Calculated properties

formula	symmetry	case	theory	result
YAl3N4	Cm	Mn on Y's site, an ordered alloy	DD-RSH-CAM	shortest Mn–N bond length, q = +3 1.82 Å; Mn dopant offset from the lattice site at q = +3 0.02 Å; shortest Mn–N bond length, q = +1 1.88 Å; Mn dopant offset from the lattice site at q = +1 0.03 Å; shortest Mn–N bond length, q = 0 1.90 Å; Mn dopant offset from the lattice site at q = 0 0.04 Å
h-BN	P6_3/mmc, No. 194	Mn_i	DD-RSH-CAM	shortest Mn–N bond length, q = +2 2.30 Å; shortest Mn–B bond length, q = +1 2.30 Å; shortest Mn–B bond length, q = 0 2.28 Å; shortest Mn–N bond length, q = -1 2.02 Å
InAl7N8	Cm	Mn on Al's site, an ordered alloy, on the 4b site with 4 N neighbours at a mean 1.90 Å	DFT (r2SCAN)	shortest Mn–N bond length, q = -1 2.06 Å; Mn dopant offset from the lattice site at q = -1 0.04 Å
wurtzite AlN	P6_3mc, No. 186	Mn_Al	DD-RSH-CAM	shortest Mn–N bond length, q = +2 1.87 Å; Mn dopant offset from the lattice site at q = +2 0.02 Å; shortest Mn–N bond length, q = +1 1.91 Å; Mn dopant offset from the lattice site at q = +1 0.05 Å; shortest Mn–N bond length, q = 0 1.92 Å; Mn dopant offset from the lattice site at q = 0 0.01 Å
sinoite (Si2ON2)	-	Mn_i	DFT (r2SCAN)	shortest Mn–N bond length, q = -1 2.32 Å; shortest Mn–N bond length, q = -2 2.03 Å